transition-state theory on r2SCAN+rVV10 (no better than guessing on published processes) run on bare Ru(0001) versus amorphous HfO2 with 6.7 OH per nm², initial uptake of bis(ethylcyclopentadienyl)ruthenium after the inhibitor 3-hexyne (100 Pa; a full layer wherever it stays), precursor at 10 Pa (remark: this method missed its lab check on sticking probabilities; first steps on ideal surfaces, not a film's selectivity; one patch of a glass that a learned potential made; the limits are for a further step that takes 1 s or no time; this approach missed its lab check on selectivity; uptake on Ru(0001) is rough) finished: lower bound on log10 of the ratio of uptake rates, Ru(0001) to HfO2, at 150 °C = -16.7, upper limit of log10 of the uptake rate on Ru(0001) over that on HfO2 at 150 °C = -1.3